r2SCAN meta-GGA run on Cd5OS4 in I-4m2 finished: modulus of rigidity = 16.3 GPa, elastic modulus (E) = 45.3 GPa, Poisson's ratio (μ) = 0.39, ρ_calc = 5.07 g/cc, B = 66.1 GPa, universal elastic anisotropy index = 1.4
r²SCAN+U shifted to the HSE06 gap run on ZnCrP2O7 in P-1 finished: direct absorption edge (α = 1 μm⁻¹) = 4.63 eV, calculated optical absorption onset relative to E_g = 1.03 eV, direct absorption edge (α = 10 μm⁻¹) = 6.94 eV, α at 589 nm (direct transitions only) = 0.00 per μm, theoretical maximum power conversion efficiency of a 0.5 μm thick solar cell from direct absorption = 0.1 %
r2SCAN meta-GGA run on LaNiSi in P-6m2 finished: main component V_zz of the EFG tensor at La = -13.9 ×10²¹ V/m², electric field gradient asymmetry η at the lanthanum nucleus = 0.00, abs(C_Q) for La = 69.4 MHz, La NQR frequency ν_NQR (highest line) = 14.9 MHz, main component V_zz of the EFG tensor at Ni = 3.35 ×10²¹ V/m², electric field gradient asymmetry η at the nickel nucleus = 0.00
r2SCAN meta-GGA run on SrBr2·H2O in Pnma finished: m_h* along a = 1.0 m_0, effective mass of holes in the b direction = 2.4 m_0, hole effective mass along the c axis = 5.2 m_0